When FePdPt (Imm2, #44) is calculated with r2SCAN, the crystal density is 13.81 g/cm^3, the formation energy with respect to competing phases is 16 meV/atom, the atomization energy per atom is 5.05 eV per atom and the electronic density of states at the Fermi level N(EF) is 0.53 per eV per atom.
When Br2Cl2O3S2 (P-1, #2) is calculated with r²SCAN+D4, the crystal density is 2.60 g/cm^3 and the formation energy with respect to competing phases is 16 meV/atom.
We ran r²SCAN+rVV10 on BiAl2AsO6 (P-3) and found that its crystal density is 5.42 g/cm^3 and its atomization energy per atom is 5.34 eV per atom.
We ran r2SCAN on Nb2Ru3GeSi (R3m) (no spin) and found that its crystal density is 8.96 g/cm^3 and its atomization energy per atom is 6.27 eV per atom.
We ran r2SCAN on Bi7Cr3Cs3Sb2 (P1, #1) and found that its crystal density is 6.54 g/cm^3, its formation energy with respect to competing phases is 77 meV/atom, its atomization energy per atom is 2.42 eV per atom and its electronic density of states at the Fermi level N(EF) is 0.52 per eV per atom.
When CsTbSiS4 (P212121) is calculated with r²SCAN+rVV10, the crystal density is 4.02 g/cm^3 and the formation energy with respect to competing phases is -46 meV/atom. Experiment gives CsTbSiS4 (orthorhombic) a density of 3.966 g/cm³ (X-ray density).
When DyGaPd2 (Fm-3m, #225) is calculated with PBE, the crystal density is 10.16 g/cm^3, the formation energy with respect to competing phases is 89 meV/atom and the electronic density of states at the Fermi level N(EF) is 0.52 per eV per atom.
When FeI12La6Na (R-3, #148) is calculated with r²SCAN+rVV10, the crystal density is 4.95 g/cm^3, the formation energy with respect to competing phases is 32 meV/atom and the atomization energy per atom is 3.93 eV per atom.